Computed values

ferroelectric orthorhombic HfO2, V_O–V_Hf pair, charge -3, spin 1/2, on the O site with 3 Hf at a mean 2.10 Å, about C1 symmetry, nucleus: O with 3 Hf at 2.05 to 2.16 Å, 2.11 Å from the atom with the most spin by hybrid DFT (HSE06) (remark: the electron may be partly the host's own) → isotropic part of the ¹⁷O hyperfine tensor -9.12 MHz, anisotropic part b of the ¹⁷O hyperfine interaction (A∥ = a_iso + 2b) -1.46 MHz, CQ(¹⁷O) 2.32 MHz, quadrupolar asymmetry parameter ηQ 0.72, spin density integrated over the atom's Voronoi cell 0.037 electrons, s contribution to the site's PAW-sphere spin magnetisation 0.001 electrons
quartz (SiO2) (P3_221), Sb_Si, charge 0, spin 1/2, about C1 symmetry, nucleus: O with 1 Si at 1.62 Å and 1 Sb at 1.90 Å, 1.9 Å from the atom with the most spin by PBEsol on HSE06 geometries → isotropic part of the ¹⁷O hyperfine tensor -39.5 MHz, anisotropic part b of the ¹⁷O hyperfine interaction (A∥ = a_iso + 2b) -8.00 MHz, CQ(¹⁷O) -6.11 MHz, spin density integrated over the atom's Voronoi cell 0.048 electrons